tetragonal CSe₂ in #136 by r2SCAN+rVV10 (remark: doubtful) => electron effective mass 1.11 electron masses
triclinic HfPtS₄ in #1 by r2SCAN+rVV10 => electron effective mass 0.78 electron masses
monoclinic Zn₂WO₄ in #15 by r2SCAN => electron effective mass 0.75 electron masses
monoclinic Mg₂V₂O₇ in #12 by r2SCAN (remark: doubtful) => electron effective mass 2.30 electron masses
cubic PbMgYTaO₆ in #216 by PBEsol => electron effective mass 0.77 electron masses
rhombohedral AuVF₆ in #148 by r2SCAN => electron effective mass 3.33 electron masses
monoclinic C₁₄H₁₄I₆Sn in #9 by HSE06 => electron effective mass 0.51 electron masses
HfZr2S3Se3 in Cm, +1.6% biaxial strain in the (001) plane, other dimensions held by HLE16 (remark: doubtful) => electron effective mass 0.92 electron masses
tetragonal Rb₂CaF₂I₂ in #139 by PBEsol+D3(BJ) => electron effective mass 0.33 electron masses
rhombohedral LuAl₂CNO in #166 by PBEsol (remark: doubtful: the gap is so narrow that the bands may be inverted) => electron effective mass 0.32 electron masses
tetragonal Sr₂NiWO₆, +1% uniaxial strain along [001] by mBJ => electron effective mass 2.04 electron masses
orthorhombic KAsHf₂O₆ in #38 by r2SCAN+rVV10 => electron effective mass 1.24 electron masses
monoclinic C₅H₄N₂O₂ in #11 by HISS => electron effective mass 2.48 electron masses
rhombohedral KYIn₂Cl₆ in #146, +1.5% shear strain between [1-100] and [0001] by SCAN (remark: doubtful) => electron effective mass 0.97 electron masses
monoclinic Ag₂CO₃ by PBEsol => electron effective mass 0.78 electron masses
orthorhombic Cu₄Sc₄Se₇S in #44, on the lattice of Cu4In4Se7S by PBEsol => electron effective mass 0.42 electron masses